First-principles data

Sr2EuAmO6 [P21/c]; r2SCAN meta-GGA; absolute difference between majority- and minority-spin VBM energies 1.12 eV; E_CBM(opposite spin) − E_CBM 2.53 eV
Cs2Ce2TeS3 [P3m1]; r2SCAN+rVV10; absolute difference between majority- and minority-spin VBM energies 0.97 eV; E_CBM(opposite spin) − E_CBM 0.14 eV
K3Yb(PO4)2 [C2/m]; r2SCAN meta-GGA; absolute difference between majority- and minority-spin VBM energies 0.23 eV; E_CBM(opposite spin) − E_CBM 4.60 eV
BaPu2Se4 [Cmcm]; r2SCAN+rVV10; absolute difference between majority- and minority-spin VBM energies 0.04 eV; E_CBM(opposite spin) − E_CBM 0.20 eV
C4H14F4N2O2V [P-1]; r2SCAN+rVV10; absolute difference between majority- and minority-spin VBM energies 3.07 eV; E_CBM(opposite spin) − E_CBM 0.70 eV
Fr2ReF7 [C2/c]; r2SCAN meta-GGA; absolute difference between majority- and minority-spin VBM energies 2.53 eV; E_CBM(opposite spin) − E_CBM 0.75 eV
Eu(SCN)2 [C2/c]; r2SCAN meta-GGA; absolute difference between majority- and minority-spin VBM energies 2.99 eV; E_CBM(opposite spin) − E_CBM 0.25 eV
Gd3CuSnS7 [P63]; r2SCAN meta-GGA; absolute difference between majority- and minority-spin VBM energies 0.04 eV; E_CBM(opposite spin) − E_CBM 0.02 eV
K2Ac2NpS6 [C2/m]; r2SCAN+rVV10; absolute difference between majority- and minority-spin VBM energies 0.62 eV; E_CBM(opposite spin) − E_CBM 0.61 eV
elpasolite Cs2LiCeCl6; r2SCAN+U; absolute difference between majority- and minority-spin VBM energies 2.11 eV; E_CBM(opposite spin) − E_CBM 0.86 eV
InCrVCl6 [P312]; r2SCAN+U+rVV10; absolute difference between majority- and minority-spin VBM energies 0.74 eV; E_CBM(opposite spin) − E_CBM 1.42 eV
KLiPa2S5 [I4/mcm]; r2SCAN meta-GGA; absolute difference between majority- and minority-spin VBM energies 1.60 eV; E_CBM(opposite spin) − E_CBM 0.03 eV